Computed values

| crystal | system | functional | remark | result |
|---|---|---|---|---|
| decomposition of adsorbed RuH(PF$_{2}$)$_{2}$(PF$_{3}$) to adsorbed RuH(PF$_{2}$)$_{2}$ and adsorbed PF$_{3}$ on the Ru(0001) surface | - | harmonic transition-state theory on RPBE//rev-vdW-DF2 | only an estimate, as no saddle converged | lg(k$_{fwd}$/s⁻¹) at 200 °C -3.7; lg(k$_{fwd}$/s⁻¹) at 300 °C -0.8; lg(k$_{fwd}$/s⁻¹) at 400 °C 1.3; log10 of the reverse rate constant in s⁻¹ at 300 °C, per site at unit coverages 0.5 |
| BH$_{3}$* + F* → BH$_{2}$* + HF* on Mo(110) (7.1 F/nm² precoverage) | 1.12 nm² cell | harmonic transition-state theory on rev-vdW-DF2 | this method missed its lab check on clean surfaces' barriers; the layer rearranges into a higher form than its reference, and a lower one may exist | log10 of the forward reaction rate per site in s⁻¹ at unit coverages and 200 °C -0.6; log10 of the forward reaction rate per site in s⁻¹ at unit coverages and 300 °C 2.0; log10 of the forward reaction rate per site in s⁻¹ at unit coverages and 400 °C 3.8 |